Calculated properties

We ran DFT-LDA on Ga3AlN4 (Pm) (+3% shear strain between [010] and [001]) and found that its hole eff. mass (directional harmonic avg.) is 0.546 mₑ.
When Ba2GeTe3 (P-3m1) is calculated with DFT-LDA (remark: doubtful), the hole eff. mass (directional harmonic avg.) is 1.981 mₑ.
When La2ScTaO7 (Cmmm) is calculated with SCAN, the hole eff. mass (directional harmonic avg.) is 1.329 mₑ.
We ran rVV10 on calcite-type cadmium carbonate (+1.5% (0001) biaxial strain) and found that its hole eff. mass (directional harmonic avg.) is 1.702 mₑ, its strain energy is 2.374 meV atom⁻¹ and its mean in-plane stress σ∥ (positive = tensile) is 2.319 GPa.
When a free-standing 2D crystal of SnGeSb4Te8 is calculated with DFT (PBEsol), the hole eff. mass (directional harmonic avg.) is 0.350 mₑ.
We ran DFT (PBE) on AgCuHgI4 (P222) and found that its hole eff. mass (directional harmonic avg.) is 0.541 mₑ, its polycrystalline shear modulus in the Voigt-Reuss-Hill approximation is 6.86 GPa, its Young's modulus E in the Hill approximation is 17.84 GPa, its polycrystalline longitudinal elastic wave velocity vl is 2.084 km/s and its isotropic aggregate VS is 1.112 km/s.
When 2H-silver aluminate (+1% (0001) biaxial strain) is calculated with PBE+D3(BJ) (remark: doubtful), the hole eff. mass (directional harmonic avg.) is 2.381 mₑ.
When RbKBrI (P4/mmm) is calculated with revPBE+D3, the hole eff. mass (directional harmonic avg.) is 1.505 mₑ, the polycrystalline shear modulus in the Voigt-Reuss-Hill approximation is 5.71 GPa, the Young's modulus E in the Hill approximation is 14.57 GPa, the second-order elastic constant C11 is 17.65 GPa and the second-order elastic constant C12 is 10.80 GPa.
When a free-standing 2D crystal of In2ClBr (+1% equibiaxial in-plane strain) is calculated with GLLB-SC, the hole eff. mass (directional harmonic avg.) is 0.656 mₑ.
When half-Heusler TaFeSb is calculated with r2SCAN meta-GGA, the hole eff. mass (directional harmonic avg.) is 0.922 mₑ, the polycrystalline shear modulus in the Voigt-Reuss-Hill approximation is 98.09 GPa, the Young's modulus E in the Hill approximation is 251.1 GPa, the second-order elastic constant C11 is 358.9 GPa and the second-order elastic constant C12 is 105.8 GPa.
When NaGaS2 (I4/mcm) is calculated with DFT (PBEsol), the hole eff. mass (directional harmonic avg.) is 0.728 mₑ, the polycrystalline shear modulus in the Voigt-Reuss-Hill approximation is 18.36 GPa, the Young's modulus E in the Hill approximation is 47.12 GPa, the second-order elastic constant C11 is 49.63 GPa and the second-order elastic constant C12 is 31.65 GPa.
When B5P3As2 (R3m) (+2% (0001) biaxial strain) is calculated with r2SCAN meta-GGA, the hole eff. mass (directional harmonic avg.) is 0.255 mₑ, the strain energy is 12.05 meV atom⁻¹ and the mean in-plane stress σ∥ (positive = tensile) is 7.727 GPa.
We ran DFT (PBE) on Ge2ZrO6 (Immm) and found that its hole eff. mass (directional harmonic avg.) is 1.636 mₑ.
We ran DFT (PBEsol) on Ca3AsPO8 (R3m) (uniaxially strained by +1% along [11-20]) (remark: doubtful) and found that its hole eff. mass (directional harmonic avg.) is 2.644 mₑ.
We ran DFT (PBE) on KAgGeF6 (F-43m) (remark: doubtful) and found that its hole eff. mass (directional harmonic avg.) is 2.752 mₑ.
We ran DFT (PBEsol) on Sr3HfTiO7 (I4mm) and found that its hole eff. mass (directional harmonic avg.) is 1.385 mₑ.